Crystal, Case, Theory, Remark, Result
amorphous SiO2 with 4.1 OH per nm², "reaction C4H12NSi* + H2O → C4H13NOSi + H* at a full inhibitor layer of bis(dimethylamino)dimethylsilane (bound by SiMe2(NMe2)2 + H* → SiC4H12N* + C2H7N; 2.1 per nm²), 1.45 nm² cell, gas at 10 Pa", transition-state theory on HSE06-D3(BJ)//r2SCAN+rVV10, r2SCAN+rVV10 missed its lab check on layers' densities and losses; one patch of a glass that a learned potential made; the slab has a lower form, "Arrhenius activation energy for reaction from the adsorbed state (250 °C) 1.59 eV; log10 of the first-order rate constant for reaction of the adsorbed species, in s⁻¹, at 250 °C -3.0; log10 of the backward rate constant (s⁻¹) at 250 °C 0.6; base-10 logarithm of the product desorption rate constant in s⁻¹ at 250 °C 12.2; log10 of the fraction of impinging molecules that react at 250 °C -15.0"
Langmuir–Hinshelwood reaction between MoO(NH2)Cl2* and H* giving MoO(NH2)Cl* and HCl* on Mo/N-terminated beta-Mo2N(001), -, RPBE//rev-vdW-DF2, "the program warned about an electronic state; only an estimate, as no saddle converged", energy barrier measured from the isolated adsorbed reactants 2.51 eV